First-principles data

zinc-blende GaAs (F-43m); r²SCAN; radial distance R of the 4 nearest Ga atoms from As 2.46 Å; As–Ga bond-stretching force constant (4 nearest Ga neighbours) 5.9 eV/Å²
intermediate in the gas-phase formation of Mo(CH3)F4 and Al(CH3)2F from MoF5 and Al(CH3)3 via ligand exchange, doublet, with both the old and the new bonds, off the path; ωB97X-D3(BJ); ΔS(298 K, 1 bar) relative to separated reactants -182.1 J/(mol K); Hirshfeld fragment charge (first reactant) -0.23 e; fragment spin population of reactant 1 1.00
chlorine-on-oxygen substitutional defect in amorphous indium-gallium-zinc oxide (In:Ga:Zn molar ratio of 1:1:4), O position, pre-defect bond distances (Å): 1.84 (Ga), 1.99 (Zn), 2.18 (In), 2.25 (Zn), EC − EF = 0, ref. ½Cl2 and ½O2; r²SCAN (remark: a learned potential made the glass; not checked against measurements; one site in one model; in a larger cell the conduction band may take its electrons); E^f (q = -1) 2.93 eV
Al3Sc, B step (close-packed, with a triangular microfacet) on the (111) surface, L12 structure, unreconstructed, one layer high, from the vicinal (221) surface with terraces 8.3 Å wide, second lowest-energy edge termination in PBEsol at midway chemical potentials, whose least coordinated atom is Al with 7 neighbours, with 0.33 fewer Sc atoms per period than the crystal and its terraces would have; LDA on rescaled PBEsol geometries (remark: such dipoles came out smaller than the few measured ones); step-induced dipole moment μ per edge repeat (μ > 0 lowers the work function) 0.283 D
a free-standing (110) film of 6 cation layers cut from tetragonal (P42/nmc) HfO2, indexed on a 3.6 × 3.6 × 5.2 Å cell, with 2 NH3 taken up on each face per 26 Å² cell; one-shot HSE06 on r2SCAN+rVV10 orbitals and geometries (remark: not checked against measurements; the film left that phase as it relaxed, and what it became depends on the search; the phase may yet survive in DFT); surface excess energy per unit area relative to the parent crystal and gaseous NH3 at 0 K, averaged over both sides 0.327 J/m2; excess energy over the bulk monoclinic (P21/c) polymorph and free NH3 molecules at 0 K 244.0 meV per cation
amorphous SiO2 with 4.1 OH per 100 Å² of surface, tetraisopropoxohafnium adsorbed on a full inhibitor layer of bis(dimethylamino)dimethylsilane (bound by SiMe2(NMe2)2 + H* → SiC4H12N* + C2H7N; 2.1 per nm²), supercell area of 1.45 nm²; transition-state theory on ωB97M-V//r2SCAN+rVV10 (remark: not checked against measurements; one patch of a glass that a learned potential made; the slab has a lower form; with estimated vibrations); activation energy for molecular desorption from the Arrhenius equation at 250 °C 1.19 eV; log10 of the molecular desorption rate constant in s⁻¹ at 150 °C 7.7; log10 of the molecular desorption rate constant in s⁻¹ at 250 °C 10.5; log10 of the molecular desorption rate constant in s⁻¹ at 350 °C 12.3
the reaction AlI* + H* → Al* + HI* on Al-terminated θ-CuAl2(001); r2SCAN+rVV10//rev-vdW-DF2 (remark: this method puts whole depositions too far uphill); energy change of the surface reaction, each species adsorbed on its own 1.29 eV
the gas-phase dissociative ionization e⁻ + Nb(O)Me → NbMe⁺ + O + 2 e⁻; B2GP-PLYP-D3(BJ)//ωB97X-D3(BJ) (remark: not checked against measurements); 0 K thermochemical threshold energy 14.43 eV
the gas-phase dissociative electron attachment e⁻ + Pd(allyl)(OH) → Pd(OH)⁻ + allyl; CCSD(T)//ωB97X-D3(BJ) (remark: not checked against measurements); 0 K thermochemical threshold energy 1.55 eV
gas-phase release of a singly charged hydrogen cation from ZrHF3⁺ to form ZrF3; ωB97M-V//ωB97X-D3(BJ) (remark: not checked against measurements); dissociation energy at 0 K 5.81 eV
4H-carborundum, Y_C center, yttrium shifted off the quasicubic carbon position in the 4H phase, net charge +2, 1 unpaired electron, scattering by free carriers omitted, mean over crystal directions; r2SCAN + T-matrix and Boltzmann transport (remark: this method missed its lab check on dopants that give free carriers; the defect's scattering is probably a little low; leaves out scattering by the defect's spin or reorientation); κL at room temperature with 1 × 10¹⁷ defects/cm³ 425 W/m-K; lattice component of the thermal conductivity at room temperature with 1 × 10¹⁸ defects per cm³ 395 W/m-K; κL at room temperature with 1 × 10¹⁹ defects/cm³ 269 W/m-K; κ_latt(300 K) at a defect concentration of 1×10²⁰ cm⁻³ 112 W/m-K
elemental silicon (Si), Ta_i center, total spin moment of 1 μB in the 0 charge state and 0 μB in the -1 charge state; HSE; mass-weighted lattice relaxation ΔQ between the 0 and -1 charge states 1.02 amu^½ Å; peak atomic displacement for the 0/-1 charge-state pair 0.06 Å
SiBr2N(CH3)2 adsorbed on Si-terminated TaSi2(10-12); rev-vdW-DF2 (remark: this method missed its lab check); E_f vs. CH4(g), NH3(g), SiH4(g), HBr(g) and H2(g) -1.89 eV
the reaction CH3CHCH2* → CH3CHCH* + H* on Ru(10-15); RPBE//rev-vdW-DF2 (remark: not checked against measurements); energy change of the surface reaction, each species adsorbed on its own 0.34 eV
fluorite-type cobalt disilicide, H_i center, at the global minimum of its migration energy profile; r²SCAN (remark: not checked against measurements); lowest principal elastic dipole moment (positive sign: defect expands the lattice) 0.2 eV; P2, elastic dipole tensor eigenvalue with P1 ≤ P2 ≤ P3 (positive for expansion) 4.3 eV; P1 (elastic dipole principal values ordered P1 ≥ P2 ≥ P3, positive for dilatation of the crystal) 4.3 eV
reaction MoO2Br2* + Si* → MoO2Br* + SiBr* on Si-terminated hexagonal MoSi2(10-11); r2SCAN+rVV10//rev-vdW-DF2 (remark: this method puts whole depositions too far uphill); energy change of the surface reaction, each species adsorbed on its own -0.16 eV